cubic YPt<sub>4</sub>In [F-43m, #216]; GAM; energy of formation -0.64 eV per atom
rhombohedral Zn<sub>3</sub>CdO<sub>8</sub> [R-3, #148]; WC (remark: doubtful: it includes the strain energy of another functional's geometry); energy of formation -0.71 eV per atom
tetragonal HfTiAl<sub>2</sub> [P4/mmm, #123]; PET-MAD-S 1.6 (machine-learned potential); energy of formation -0.43 eV per atom
orthorhombic Ti<sub>2</sub>V<sub>2</sub>CN<sub>3</sub> [Imm2, #44]; DFT (PBEsol); energy of formation -1.35 eV per atom
monoclinic MgPb<sub>2</sub>SnTe<sub>4</sub> [P2/m, #10]; DFT-LDA; energy of formation -0.44 eV per atom
Ti₆IrBi [Pm3̄, No. 200]; DFT-LDA (remark: doubtful: it includes the strain energy of another functional's geometry); energy of formation -0.38 eV per atom
KCaI3 [Cmcm]; DFT (PBEsol); energy of formation -1.76 eV per atom
cubic KSrMg<sub>4</sub> [F-43m, #216]; WC; energy of formation -0.01 eV per atom
monoclinic Pt<sub>6</sub>Cd<sub>3</sub>Ag [Pm, #6]; r2SCAN meta-GGA; energy of formation -0.17 eV per atom
GaAt3 [C2/m]; HSE06+D3(BJ); energy of formation -0.58 eV per atom
tetragonal SrWS<sub>4</sub> [I4<sub>1</sub>/a, #88]; DFT (PBEsol); energy of formation -0.97 eV per atom
tetragonal Y<sub>2</sub>ScInO [P4/mmm, #123]; r2SCAN+rVV10; energy of formation -1.64 eV per atom
FrBiBr6 [R-3]; SOGGA; energy of formation -0.83 eV per atom
monoclinic Y<sub>3</sub>ZrTi<sub>2</sub>N<sub>6</sub> [C2/m, #12]; vdW-DF3-opt1; energy of formation -1.95 eV per atom
hexagonal LiCaP [P6<sub>3</sub>/mmc, #194]; DFT-LDA; energy of formation -1.09 eV per atom
rhombohedral lutetium(III) selenide [R-3c, #167]; r2SCAN meta-GGA; energy of formation -2.07 eV per atom
hexagonal ScHfN [P-6m2, #187]; HSE06 hybrid DFT; energy of formation -1.28 eV per atom
trigonal Ti<sub>3</sub>Cu<sub>2</sub>Al<sub>3</sub> [P3m1, #156]; PET-OMat-S (machine-learned potential); energy of formation -0.15 eV per atom
orthorhombic Nb<sub>5</sub>Pt<sub>3</sub> [Cmmm, #65]; optB88-vdW; energy of formation -0.46 eV per atom
Ni3InC [Pm-3m]; WC; energy of formation -0.09 eV per atom
monoclinic Sn<sub>2</sub>Si<sub>3</sub>Ge<sub>3</sub> [Pm, #6]; AM05 (remark: doubtful: it includes the strain energy of another functional's geometry); energy of formation 0.09 eV per atom
hexagonal YHfNi<sub>4</sub>Ga<sub>2</sub> [P-6m2, #187]; r2SCAN meta-GGA; energy of formation -0.57 eV per atom
Pb3SnO6 [R-3]; MACE-MPA-0 (machine-learned potential); energy of formation -1.30 eV per atom
tetragonal SrRh<sub>2</sub>SiAs [I4mm, #107]; r2SCAN meta-GGA; energy of formation -0.95 eV per atom